Compound; Space group; Method; Result
Chevrel phase CaMo6S8; -; r²SCAN; "unscreened free-electron (Drude) plasma energy 1.55 eV; lowest principal unscreened plasma frequency 1.48 eV; lowest plasmon energy ħω_pl 21.25 eV; solar energy absorption of an opaque layer 63 %; visible light transmittance of a 10 nm film 26 %; width of the hyperbolic region 0.00 eV"
Rb2LiVF6; #225; r²SCAN+U; "shortest V–F bond length 1.96 Å; shortest Li–F bond length 2.14 Å; shortest Rb–F bond length 2.90 Å"
C6H10O5; #5; r²SCAN+rVV10; conduction-band effective mass 14.00 mₑ
CrPd4Au; #12; r²SCAN; Cr-site μ_spin magnitude (incl. SOC) 3.43 μB
Cs2MgMnCl6; #225; r²SCAN+U+rVV10; total magnetic moment per atom 0.0 μ_B/atom
Mn5Sb(PO4)6; P1; r²SCAN+U; "electric field gradient Vzz at Sb 5.04 ×10²¹ V/m²; antimony electric field gradient (EFG) asymmetry parameter 0.08; abs(CQ) for Sb 66.2 MHz; Sb NQR frequency ν_NQR (highest line) 19.8 MHz"
Cr2O2ClF; #25; r²SCAN+U+rVV10; "E above hull 51 meV/atom; mass density 3.96 g cm⁻³"
BaAg2GaSn; #129; r²SCAN; "width of the hyperbolic region 0.18 eV; mean imaginary dielectric constant ε₂ due to interband transitions at wavelengths of 800 to 2500 nm 35"
PrNi2Sb2; #129; r²SCAN; "shortest Ni–Sb bond length 2.52 Å; shortest Pr–Ni bond length 3.27 Å"
RbHf2Cl9; #13; r²SCAN+rVV10; "shortest Hf–Cl bond length 2.34 Å; shortest Rb–Cl bond length 3.46 Å"
La3Au2Ge4; #12; r²SCAN; "CIE 1976 lightness 73; CIE a* 1; CIELAB yellow-blue coordinate b* 2; chroma in the CIE L*a*b* colour space 3"
HfTi3Ru2; #123; r²SCAN; E_form -0.5 eV atom⁻¹